diffusive transport of boron along the Cu(111)/TiN(111) coincidence interface (TiN terminated by Ti), 4:3 heterointerface supercell, azimuthal angle 30°, misfit strain of -2.4% and -2.4% accommodated in TiN / r2SCAN meta-GGA (remark: this method missed its lab check; an idealized interface) / excess energy of B on a substitutional site over the most favorable B configuration there: 0.32 eV / interstitial boron energy relative to the most stable boron state there: 0.00 eV